Calculated properties

| Formula | Space group | System | Functional | Result |
|---|---|---|---|---|
| Pd5PbAs | P4/mmm | -0.8% biaxial strain in the (001) plane | DFT (LDA) | mean biaxial stress (tension positive) -1.795 GPa |
| SbGaO2Se | P4mm | +0.75% biaxial strain in the (001) plane | MACE-MPA-0 (machine-learned potential) | elastic strain energy 1.118 meV per atom; mean biaxial stress (tension positive) 1.395 GPa |
| C10H6I2N2O4 | P-1 | - | r2SCAN+D3(BJ) | hole conductivity effective mass (directional harmonic mean) 3.738 m0 |
| SrC$_2$ (strontium carbide) | P$\bar{1}$, no. 2 | - | WC | lowest zone-centre optic mode frequency (negative when imaginary) 197.5 1/cm |